We ran LDA on Ti3Mo3Ge2Si (10-10) (P-62m, #189) (6.0 Å thin film) (remark: doubtful: it includes the strain energy of another functional's geometry) and found that its surface energy per unit area is 2.4 J/m^2.

We ran PBEsol on CoTiRhSe4 (010) (Cm, #8) (5.2 Å thin film) and found that its surface energy per unit area is 0.8 J/m^2.

When Hf2Sn (001) (I4/mmm, #139) (4.8 Å thin film) is calculated with r²SCAN, the surface energy per unit area is 2.6 J/m^2.

We ran MS0 on In3GaAl2N6 (100) (C2, #5) (9.9 Å thin film) (remark: doubtful: it includes the strain energy of another functional's geometry) and found that its surface energy per unit area is 1.8 J/m^2.

We ran PBEsol on CaNbO4 (110) (P-1, #2) (11.2 Å thin film) and found that its surface energy per unit area is 0.6 J/m^2.

When VMn2Zn (110) (P4/mmm, #123) (6.2 Å thin film) is calculated with r²SCAN (remark: doubtful), the surface energy per unit area is 1.8 J/m^2.

When the (010) surface of CaMgCu (P21/c) (8.5 Å film) is calculated with PBEsol, the surface energy per unit area is 0.8 J/m^2.

When Rh5Al (101) (P4/mmm, #123) (10.6 Å thin film) is calculated with r²SCAN, the surface energy per unit area is 2.3 J/m^2.

We ran PBEsol on PtTe (10-10) (P6_3/mmc, #194) (14.6 Å thin film) and found that its surface energy per unit area is 0.5 J/m^2.

When the (100) surface of GeO2 (C2/m) (13.7 Å film) is calculated with PBEsol, the surface energy per unit area is 0.8 J/m^2.

When Ru2IrSi3 (110) (P4/mmm, #123) (10.4 Å thin film) is calculated with r²SCAN, the surface energy per unit area is 0.9 J/m^2.

When Ga5PAs3Sb (010) (Cm, #8) (4.0 Å thin film) is calculated with PET-OMAD-S+D3(BJ) (machine-learned potential), the surface energy per unit area is 0.8 J/m^2.

When the (010) surface of Ge3O4 (Pbam) (12.5 Å film) is calculated with HSE06, the surface energy per unit area is 0.3 J/m^2.

We ran SG4 on HfTi2AlN (110) (Cmcm, #63) (8.9 Å thin film) (remark: doubtful: it includes the strain energy of another functional's geometry) and found that its surface energy per unit area is 2.6 J/m^2.

When the (101) surface of Sc5Pt4Sn (P4/mmm) (12.8 Å film) is calculated with PBEsol, the surface energy per unit area is 1.7 J/m^2.

When Cr3Pd2 (110) (I4/mmm, #139) (5.9 Å thin film) is calculated with MS-B86bl (remark: doubtful: it includes the strain energy of another functional's geometry), the surface energy per unit area is 2.6 J/m^2.